{"formula": "vacuum-separated HfO2 (100) slab containing 8 cation planes and constructed from the tetragonal structure (space group P42/nmc)", "case": "indexed with a = 3.6 Å, b = 3.6 Å, c = 5.2 Å, clean slab biaxially strained by +3%", "xc": "r2SCAN+rVV10", "remark": "not checked against measurements; the film left that phase as it relaxed, and what it became depends on the search", "half the slab's total excess 2D stress along the 5.31 Å lattice vector (tensile positive) [N/m]": -6.99, "excess stress per surface transverse to the 5.31 Å cell edge (positive values tensile) [N/m]": 10.54, "per-face excess shear stress magnitude along the 5.31 Å cell vector [N/m]": 0.03}